{"compound": "V_As+F near the interface of Al2O3 and In-terminated InAs(001)", "system": "2.0 Å into the InAs from interface 1, its upper cation-terminated (001) face against Al2O3", "method": "r²SCAN", "remark": "one site in one model; a nearby site is lower; a lower state of another sort isn't counted; includes a wider rearrangement of the stack; the defect moves or rebonds away from this site; its depth differs with its charge; not checked against measurements", "binding energy (positive if bound) relative to interstitial F 7.3 Å into the InAs (Fermi level at the VBM of InAs) [eV]": 1.15, "binding energy (positive if bound) relative to interstitial F 7.3 Å into the InAs (Fermi level at mid-gap of InAs) [eV]": 1.15, "binding energy (positive if bound) relative to interstitial F 7.3 Å into the InAs (Fermi level at the CBM of InAs) [eV]": 1.15}